First-principles data

tetragonal FeNiCsAs2 (I-4m2, No. 119) by PET-OMat-S (machine-learned potential) -> shear modulus (Hill average) 21.60 GPa, Young's modulus (Hill average) 54.74 GPa, elastic constant C11 73.38 GPa, elastic constant C12 21.04 GPa, elastic constant C13 28.58 GPa, elastic constant C33 52.20 GPa
PdNi7 (P2/m) by MEAM (force field) -> shear modulus (Hill average) 83.84 GPa, Young's modulus (Hill average) 218.9 GPa, Poisson's ratio (Hill average) 0.305, longitudinal speed of sound in a polycrystal 5.673 km/s, transverse speed of sound in a polycrystal 3.002 km/s, elastic Debye temperature 442.1 K
trigonal Nb2HfC2Si (P3m1, No. 156) by MACE-MPA-0 (machine-learned potential) -> shear modulus (Hill average) 84.94 GPa, Young's modulus (Hill average) 222.6 GPa, elastic constant C11 336.6 GPa, elastic constant C12 128.0 GPa, elastic constant C13 142.8 GPa, elastic constant C33 267.5 GPa
orthorhombic TaNbSi4 (Amm2, No. 38) by SevenNet-l3i5 (machine-learned potential) -> shear modulus (Hill average) 50.85 GPa, Young's modulus (Hill average) 138.9 GPa
B5As2Sb3 (R3m) by PET-OMat-S (machine-learned potential) -> shear modulus (Hill average) 88.76 GPa, Young's modulus (Hill average) 208.2 GPa, elastic constant C11 229.3 GPa, elastic constant C12 47.88 GPa, elastic constant C13 37.48 GPa, elastic constant C33 251.6 GPa
W2Mo2S7Se (Cm) by PET-OMat-S+D3(BJ) (machine-learned potential) -> shear modulus (Hill average) 37.07 GPa, Young's modulus (Hill average) 91.67 GPa, Poisson's ratio (Hill average) 0.237
hexagonal Al2Zn2O5 (P6_3/mmc, No. 194) by SevenNet-0 (machine-learned potential) -> shear modulus (Hill average) 54.05 GPa, Young's modulus (Hill average) 146.4 GPa, elastic constant C11 232.1 GPa, elastic constant C12 153.5 GPa, elastic constant C13 105.2 GPa, elastic constant C33 315.3 GPa
hexagonal AlCrMoC (P6_3mc, No. 186) by MACE-MPA-0 (machine-learned potential) -> shear modulus (Hill average) 98.31 GPa, Young's modulus (Hill average) 250.0 GPa, elastic constant C11 295.5 GPa, elastic constant C12 109.2 GPa, elastic constant C13 124.5 GPa, elastic constant C33 339.6 GPa